Computed values

4H-SiC in P63mc, interstitial H next to interstitial H, net spin 1 μB at charge -1 and 0 μB at charge -2
functional: HISS
remark: one charge is never the lowest (negative U); the pair isn't bound at some charges; this method missed its lab check
double acceptor level (−/2−) above Ev: 1.84 eV
double acceptor level (−/2−) below Ec: 1.84 eV

monoclinic P21/c HfO2 with 6.25% Al substitution on the cation sublattice and, on the O sublattice, 1.56% charge-compensating plus 3.12% uncompensated vacancies, stress-free, one quasi-random Hf30Al2O61 cell
functional: r2SCAN+rVV10
remark: not checked against measurements
shortest edge length of the pseudo-cubic unit cell: 5.090 angstrom
median of the three pseudocubic lattice parameters: 5.136 angstrom
longest edge of the pseudocubic cell: 5.249 angstrom

TiSi2 in Fddd, no. 70, substitutional Zn on the Si site, with a the shortest axis and c the longest
functional: LAK + defect scattering theory
remark: not checked against measurements
Tr(Δρ0)/(3c) (c → 0): 7.96 μΩ cm per at.%

an isolated pair of neutral Ga and Xe atoms, lowest electronic state found, head-on collision, by centre-of-mass energy
functional: scalar-relativistic r2SCAN
remark: not checked against measurements
closest-approach distance at 1000 eV: 0.656 angstrom
closest-approach distance at 3000 eV: 0.4655 angstrom

MoO2Cl2(ads) → MoO2Cl(ads) + Cl(ads) on Mo(110) at an O precoverage of 10.7 nm⁻², 1.12 nm² cell
functional: optB88-vdW//rev-vdW-DF2
remark: the same calculation in rev-vdW-DF2 missed its lab check on clean surfaces' barriers; the layer rearranges into a higher form than its reference, and a lower one may exist; an adsorbed state may be short-lived; it may split as it lands; the layer has a lower arrangement that the search missed; the barrier may be far too high, as the path may not begin at the reactant's lowest pose; no saddle was found on the path
maximum energy along the proposed reaction path, relative to the adsorbed reactant: 0.84 eV

alpha-Al2O3 in R-3c, Ta on Al's site
functional: G0W0@r2SCAN + r2SCAN relaxation energies
remark: spin-orbit coupling matters here, and is left out; less sure for a partly filled d or f shell; the host's gap may be too narrow; not converged with the cell's size; not checked against measurements
double donor level (2+/+) above Ev: 5.08 eV

the reaction CH3CH* → CH3C* + H* on Al/Ni-terminated NiAl(110)
functional: rev-vdW-DF2
remark: not checked against measurements
energy change of the surface reaction, each species adsorbed on its own: -0.36 eV

an adlayer of atomic N on Si-terminated MnP-type RhSi(011) (axes b < a < c), 1.58 nm² cell
functional: r2SCAN+rVV10//rev-vdW-DF2
remark: not checked against measurements; the surface itself rearranges; at best metastable in rev-vdW-DF2; may be too high, as it was run without spin; may be far too high, as forms that rebuild the surface were set aside
mean formation energy per adsorbate at 12.6 per nm², against N2(g): 0.55 eV

Cu2O(100) with 5.6 bridging OH per nm² (a model of copper's native oxide), reaction O-H* + HfCpCl3 → O-Hf(C5H5)Cl2* + HCl (HfCpCl3 = trichloro(cyclopentadienyl)hafnium), 1.43 nm² cell
functional: r2SCAN+rVV10
q_Bader of the reacting H atom at the transition state: 0.57 e
q_Bader of the reacting Hf atom at the transition state: 2.38 e
q_Bader of the reacting Cl atom at the transition state: -0.69 e

C in Fd-3m, slip by 1/2[1-10] on (111), in the shuffle set, under 3% compressive strain along the plane's normal, counting the work against that constant stress
functional: LDA on r2SCAN geometries
remark: not checked against measurements
unstable stacking-fault energy, also relaxed sideways: 10174 mJ/m²

silyl-transfer reaction SnCl4 + SiH2Cl2 → Sn(SiHCl2)Cl3 + HCl in the gas phase
functional: ωB97X-D3(BJ)
S(TS) − S(separated reactants) at 298 K and 1 bar on the singlet spin surface: -147.7 J/(mol K)
ZPE(TS) − ΣZPE(isolated reactants) for the singlet path: -7.3 kJ/mol

Si dangling bond (backed by two Si and one O) with added OH near the interface of La-doped HfO2/SiO2 on Si(001), 0.4 Å into the Si from interface 4, the lower (001) face of Si against SiO2
functional: HISS
remark: one site in one model; the site was built around H, so may be tight; a lower structure may be missing; not checked against measurements
E_bind (>0 = bound) relative to free OH•, charge 0 before and after: 5.25 eV
binding energy (positive if bound) relative to a free OH radical (Fermi level at the VBM of Si): 4.87 eV
binding energy (positive if bound) relative to a free OH radical (Fermi level at mid-gap of Si): 5.25 eV
binding energy (positive if bound) relative to a free OH radical (Fermi level at the CBM of Si): 5.25 eV